Simulation summary

According to optB88-vdW//r2SCAN+rVV10, tetrakis(dimethylamido)hafnium adsorbed on a full inhibitor layer of butanethiol (bound by BuSH + OH* → C4H9S* + H2O; 3.1 per nm²) on amorphous Ta2O5 with 4.7 OH per 100 Å² of surface (1.27 nm² cell) (remark: not checked against measurements; one patch of a glass that a learned potential made; the slab has a lower form) has a molecular E_ads, negative for exothermic adsorption of -1.68 eV. According to GGA-PBEsol, a periodic (001) heterostructure of rutile-structured TiO2 and HfO2 (1 and 1 cation planes in turn, stress-free, space group Cmm2, the ideal rutile cell's axes a ≤ b) (remark: not checked against measurements; its symmetry isn't settled) has a lattice parameter along the a axis of 4.706 Å, a cell length b of 4.706 Å, a lattice constant c of 3.125 Å, a formula-unit volume of 34.58 Å^3 and a largest absolute difference between a cell angle and 90° of 1.3 deg. At the r2SCAN+rVV10//rev-vdW-DF2 level, α-Ta5Si3 (I4/mcm, No. 140) shows a formation enthalpy at 298 K including harmonic vibrational contributions of -0.679 eV per atom. According to DFT-LDA, Gd,Ta-codoped polar orthorhombic HfO2 (Pca2₁) with 3.12% Gd and 3.12% Ta on the cation sites (stress-free, one quasi-random Hf30GdTaO64 cell, single domain, axis 1 the long one and 3 along the polarization as counted from fluorite) (remark: not checked against measurements) has a stiffness matrix element C11 of 422 GPa, a stiffness matrix element C22 of 414 GPa, a stiffness matrix element C33 of 394 GPa, a stiffness matrix element C23 of 140 GPa, a stiffness matrix element C13 of 133 GPa and a stiffness matrix element C12 of 171 GPa. At the HSE06 on r2SCAN geometries level, an O atom (neighbours In at 2.10 Å (which has 4 O), In at 2.15 Å (5 O), In at 2.18 Å (5 O), Zn at 2.38 Å (5 O); 2.52 Å from the defect) at interstitial H (charge 0; as H on metal; nearest metals Zn at 1.8 Å, In at 2.1 Å, In at 2.7 Å, Ga at 3.2 Å and In at 3.5 Å) in InGaZnO4 (amorphous, quench rate = 270 K/ps) (remark: a learned potential made the glass; the structure isn't a minimum in HSE06; this form is never the stable one in HSE06) shows a s-orbital spin population in the atom's PAW sphere of 0.003 electrons and a p-orbital spin population in the atom's PAW sphere of 0.124 electrons. According to PBE0-D3(BJ)//ωB97X-D3(BJ), gaseous Zr(OiPr)3 (name: triisopropoxozirconium) (remark: not checked against measurements) has a vertical ionization energy of 5.87 eV, an adiabatic IP of 5.58 eV, a vertical electron affinity EA_v of 0.13 eV, an EA (adiabatic) of 0.20 eV and a vertical detachment energy of the anion of 0.22 eV. At the r2SCAN-D4//ωB97X-D3(BJ) level, the gas-phase dissociation SnF4(PMe3) → SnF4 + PMe3 (remark: not checked against measurements) shows a bond cleavage energy at 0 K of 1.52 eV. At the rev-vdW-DF2//r2SCAN+rVV10 level, the reaction HexSH → C6H13S* + H* (by S-H scission; HexSH = hexanethiol) on amorphous Al2O3 with 7.2 OH per 100 Å² of surface (1.11 nm² cell) (remark: r2SCAN+rVV10 missed its lab check on barriers; one patch of a glass that a learned potential made; the slab has a lower form) shows a transition-state level, with the zero of energy at the separated reactants of -0.30 eV. According to PBE0-D3(BJ)//ωB97X-D3(BJ), the gas-phase dissociative electron attachment e⁻ + Ir(MeCp)(C2H4)2 → Ir(C2H4)2 + MeCp⁻ (remark: not checked against measurements) has a thermochemical threshold at 0 K of 2.18 eV. According to HSE06 on r2SCAN geometries, ZnO (hexagonal, P63mc) with 2.78% Hf occupancy on the Zn site (1.2×10²¹ cm⁻³) (periodic array of neutral dopants, at the undoped r2SCAN lattice, no spin-orbit coupling) (remark: not checked against measurements) has a cell volume times rms matrix element of the dopant potential between conduction states separated by 0.60 Å⁻¹ and lying 1.05 eV from the band edge of 40 eV Å³. At the PBEsol ΔSCF on r2SCAN+rVV10 geometries level, a C atom (in C9H17N2Zr; bonded to 3 H and N; one of 4 alike) of reacted ZrCp(NMe2)3 (split into C9H17N2Zr (on Mo and O) and C2H6N (on Mo)) on Mo(110) surface with a 1/2 ML (2×1) oxygen overlayer in threefold sites (coverage 0.89 per nm²) (remark: its lab check passed, but had no case like this; other products may be lower) shows a C 1s BE (vs. EF, one-point calibration to experiment) of 285.14 eV. According to harmonic transition-state theory on rev-vdW-DF2, H abstraction from adsorbed BHOC(CF3)(CHC(CF3)(O)), giving BOC(CF3)(CHC(CF3)(O))* + H*, on Cu(111) (remark: this method missed its lab check on barriers) has a log10 of the forward rate constant in s⁻¹ at 200 °C of 8.9, a log10 of the forward rate constant in s⁻¹ at 300 °C of 9.9, a log10 of the forward rate constant in s⁻¹ at 400 °C of 10.5 and a base-10 logarithm of the per-site reverse rate constant in s⁻¹ at 300 °C and unit coverages of 9.8. According to optB88-vdW//rev-vdW-DF2, the H-transfer step from adsorbed CH3CH2CH2 to the Rh(211) surface, CH3CH2CH2* → CH3CH2CH* + H* (remark: the same calculation in rev-vdW-DF2 missed its lab check) has an activation energy (Ea) relative to the adsorbed reactant state of 0.34 eV. According to transition-state theory on rev-vdW-DF2//r2SCAN+rVV10, the reaction O-[C3H9Si]* + MoOCl4 → O-MoCl4(O[C3H9Si])* at a full inhibitor layer of (dimethylamino)trimethylsilane (bound by SiMe3(NMe2) + H* → SiC3H9* + C2H7N; 2.8 per nm²) on amorphous SiO2 with 4.1 OH per 100 Å² of surface (1.45 nm² cell, gas at 10 Pa) (remark: not checked against measurements; one patch of a glass that a learned potential made; the slab has a lower form; with estimated vibrations) has a kB T² d ln k/dT for the reaction from the adsorbed state at 400 °C of 1.90 eV, a log10 of the surface reaction rate constant relative to the adsorbed state, k in s⁻¹, T = 400 °C of -2.5, a log10 kr (reverse reaction, kr in s⁻¹) at 400 °C of 1.9 and a log10 of the forward turnover frequency in s⁻¹ at 400 °C, neglecting the reverse reaction of -12.7. According to HSE06 hybrid DFT, Si_2O≡Si dangling bond near the Si(001)/HfO2 interface (0.4 Å into the Si from interface 1, the upper (001) face of Si against HfO2, total charge 0, reaction: Si• + H2O → Si-OH + H) (remark: one path at one site in one model; the released atom ends up bonded, not free; an end point may not be fully relaxed; not checked against measurements) has a relative energy of the final state (zero: separated neutral dangling bond and H2O gas molecule) of -0.42 eV. According to r2SCAN meta-GGA, an O atom (bonded to 2 Ga and 1 Zn; 2.74 Å from the defect) at an O vacancy holding one H (charge +1; as H on metal; the missing O was bonded to 2 Ga and 1 Zn; nearest metals Ga at 1.8 Å, Zn at 2.0 Å, Ga at 2.5 Å, Zn at 3.1 Å and Ga at 3.3 Å) in gallium zinc oxide (amorphous, 2 Ga per 1 Zn) (remark: not checked against measurements; a learned potential made the glass; without the cell's charged background, about 0.2 eV higher per unit of positive charge; with the core hole its sign may differ) has an initial-state ΔBE(O 1s) vs. the O mean in the defect-free film of -0.23 eV and an initial-state ΔBE(O 1s) vs. the same atom without the defect of 0.00 eV. According to PBE0-D3(BJ), the gas-phase reaction Hf(vinyl)(NMe2)3 → Hf(NMe2)3 + vinyl has a Hf-L bond length in the reactant (L = leaving ligand, bound through C) of 2.234 Å, a summed Wiberg-Mayer bond order to the departing ligand of 0.76, a relaxed force constant of the dissociating bond of 186 N/m, an atoms-in-molecules (AIM) charge on the leaving ligand in the reactant of -0.63 e and a ΔE_elec for dissociation into unrelaxed fragments of 405 kJ/mol. According to RPBE//r2SCAN+rVV10, the etch step (*Si)SiHF2 + HF(g) → *SiH + SiHF3(g) (HF breaking the last Si-Si back bond) on Si(111), with one H on each top Si atom (1.15 nm² cell) (remark: r2SCAN+rVV10 missed its lab check on barriers) has an activation energy from the adsorbed state of 1.52 eV, a relative energy of the transition state, with the separated reactants as zero of 1.47 eV and a backward barrier from the adsorbed product state of 2.81 eV. At the LAK on r2SCAN geometries level, a Ga atom (bonded to 4 O; 3.25 Å from the defect) at an O vacancy (charge +2; the missing O was bonded to 3 In; nearest metals In at 1.9 Å, In at 2.3 Å, In at 2.4 Å, In at 3.1 Å and Ga at 3.2 Å) in amorphous In-Ga oxide (In:Ga = 1:1) (remark: such values missed their lab check; a learned potential made the glass) shows a ⁷¹Ga quadrupole coupling constant (C_Q) of -14.8 MHz. According to r2SCAN+rVV10, Ru(EtCp)2 adsorbed on Co(0001), with a full layer of H in fcc hollows (coverage 1.19 per nm², intact) (remark: a dense layer's value rather than a lone molecule's) has a surface distortion energy of 0.00 eV, a deformation energy of the adsorbate of 0.01 eV, a ΔE_int of the deformed adsorbate and slab of -0.83 eV and a non-local dispersion part of the adsorption energy of -0.76 eV. According to DD-r2SCAN, the N_C–V_C complex in C (Fd-3m, No. 227) (in its lowest form at each charge) has a relaxation volume at charge -1, Fermi level at the top of the valence band of -0.1 Å^3, a V_rel (q = -1, EF = CBM) of -0.9 Å^3, a formation energy shift per percent of tensile biaxial (001) strain, q = -1, at EF = EV of 3 meV/%, a strain sensitivity of the defect formation energy under [110] uniaxial tensile stress, signed minimum over orientations (q = -1, Fermi level at VBM) of -42 meV/% and a maximum strain derivative of the defect formation energy over orientations, uniaxial tension along [110], charge state -1, Fermi level at the VBM of 45 meV/%. According to PBE0-D3(BJ)//ωB97X-D3(BJ), the gas-phase ion-pair dissociation e⁻ + SiFClI → SiFCl⁺ + I⁻ + e⁻ (remark: not checked against measurements) has a thermochemical threshold at 0 K of 8.51 eV. According to r2SCAN+rVV10, the etch reaction Ir(s) + HCOOH(g) → Ir(HCOO)(g) + 0.5 H2(g) of crystalline Ir (Fm-3m) (remark: another spin state is close in energy) has an overall reaction energy, normalised to the number of atoms removed of 6.83 eV. According to DD-RSH-CAM, the point defect Y_Mo in 3R-MoS2 (R3m, No. 160) (remark: a charge may not be stable; this method missed its lab check) has a lowest stable charge state of -3 e.